First-principles data

Task: estimate the DFT-PBEsol result for WAs (Cmcm) (+1.5% biaxial strain in the (001) plane).
Answer: density of states within about 0.4 eV of the Fermi level 0.562 states/eV per atom, energy relative to the unstrained cell 5.886 meV/atom and mean in-plane stress, positive in tension 4.020 GPa

Q: What does vdW-DF2 give for MgNa2Cl2Br2 (Cmmm) (remark: doubtful)?
A: The hole mass (harmonic mean over directions) is 1.477 m_e.

Q: What does PET-MAD-S 1.6 (machine-learned potential) give for LuBaTe2Cl (P4/mmm)?
A: The shear modulus (Hill average) is 21.75 GPa, the Young's modulus (Hill average) is 55.85 GPa, the elastic constant C11 is 87.80 GPa, the elastic constant C12 is 20.24 GPa, the elastic constant C13 is 16.60 GPa and the elastic constant C33 is 106.2 GPa.

Q: What does DFT (r2SCAN) give for ZnPt6Fe (P4/mmm)?
A: The density of states within about 0.2 eV of the Fermi level is 0.731 states/eV per atom, the spin polarisation near the Fermi level is 12.75 % and the largest spin moment on one atom is 3.511 μB.